Simulation summary

Crystal  Symmetry  Case  Method  Remark  Result
TiCrN  P4/nmm, #129  -  PET-OMat-S (machine-learned potential)  without LO-TO splitting  highest phonon wavenumber at q = 0 (without LO–TO splitting) 614 cm-1
HfZr₃Se₆Te₂  P3m1, #156  neutral Se self-interstitial, 36-atom cell  r2SCAN+D3(BJ)  -  maximum atomic displacement in the host lattice 0.575 Å
WCrMn₄  F-43m, #216  substitutional Mo impurity at the W site, 1 in 4  PBEsol  -  energy of substitution 0.07 eV
Nb₆CuAsP  P-6, #174  -  MS-PBEl  -  volume per atom 16.4 Å³/atom
Ti6In2N  P4/mmm  -  PBEsol  -  enthalpy of formation -0.62 eV per atom
Cs₂Sb₂Al₂O₇  P-3m1, #164  substitutional Rb impurity at the Cs site, 1 in 6  r2SCAN  -  cell parameter a 5.719 Å; unit-cell edge length c 8.882 Å; average distance from the impurity site to the 19 nearest atoms 3.528 Å; volumetric strain based on volume per atom -1.029 %
LaCO  C2/m, #12  (010) facet, 4.0 Å film  PBEsol  -  surface energy γ 0.79 J m⁻²
TiSi  Cmcm  (010) surface, 9.3 Å film  HSE06  -  DOS near EF (about ±0.2 eV) 0.513 states/eV per atom
La2Cu3Ga  Fmmm  neutral La-on-Cu antisite (site 1 of 2), 36-atom cell  PBEsol  -  DOS near EF (about ±0.4 eV) 0.753 states/eV per atom
In₃Al₂N₅  R-3m, #166  neutral N vacancy defect (site 1 of 3), 70-atom cell, from the pure elements  PBEsol  -  formation enthalpy 2.46 eV
alpha-WO₃  P4/nmm, #129  substitutional Li impurity at the W site, 1 in 8  LAK  doubtful: it includes the strain energy of another functional's geometry  energy of substitution 12.10 eV
Nb4SnC2P  P-6m2  -  HISS  -  DOS near EF (about ±0.4 eV) 0.341 states/eV per atom
Cd6Zn6S9Te2Se  P31m  -  Stillinger-Weber (force field)  -  compression modulus 76 GPa
Ru₂RhAl₃  P4/mmm, #123  neutral Al vacancy defect (next to 8 Ru), 24-atom cell  PBEsol  -  DOS near EF (about ±0.4 eV) 0.758 states/eV per atom
RaFAt  P4/nmm, #129  substitutional O impurity at the F site, 1 in 8  PBEsol  doubtful: the moment doesn't fit the electron count, so bands are partly filled on this k-mesh  total magnetization of the cell 0.557 μB; maximum site-projected spin moment 0.202 μB
TiTaWAl  P4mm, #99  (110) facet, 6.9 Å film  PBEsol  -  work function Φ 4.81 eV
ε-InSe  -  substitutional Ru impurity at the Se site (site 1 of 2), 1 in 16  HSE06  -  calculated ε(lowest unoccupied) − ε(highest occupied) 1.038 eV; total magnetization of the cell 2 μB; maximum site-projected spin moment 1.823 μB
TaMn₂Ga  P4/mmm, #123  substitutional Sc impurity at the Ta site, 1 in 8  r2SCAN  -  DOS near EF (about ±0.4 eV) 0.653 states/eV per atom; spin polarization ratio near the Fermi energy -5.00 %; total magnetization of the cell 28.11 μB; maximum site-projected spin moment 2.332 μB
Fr₂Ni₃Te₄  Fmmm, #69  -  PBEsol  -  Voigt–Reuss–Hill shear modulus 9.48 GPa; Young's modulus (Voigt–Reuss–Hill average) 24.31 GPa; νH 0.282; polycrystalline longitudinal elastic wave velocity vl 2.156 km/s; transverse sound velocity vt of the polycrystalline aggregate 1.188 km/s
Ga₃Al₂NP₄  Cm, #8  -  HSE06  -  calculated direct gap Eg,dir 1.676 eV
Pd₇Te  Fm-3m, #225  neutral Te vacancy defect, 32-atom cell  PBEsol  -  DOS near EF (about ±0.4 eV) 1.282 states/eV per atom
Sn4AsSeS2  P2/m  neutral S-on-As antisite, 32-atom cell  r2SCAN  -  average outward movement of the atoms coordinating the defect site 0.038 Å; maximum atomic displacement in the host lattice 0.167 Å
NbRu₃Ni₂Al₄  Amm2, #38  (010) facet, 4.2 Å film  HISS  doubtful: it includes the strain energy of another functional's geometry  surface energy γ 2.47 J m⁻²
Ba₂PdSe  R-3m, #166  neutral Pd vacancy defect, 28-atom cell  mBEEF  doubtful: the moment doesn't fit the electron count, so bands are partly filled on this k-mesh  total magnetization of the cell 0.999 μB; maximum site-projected spin moment 0.016 μB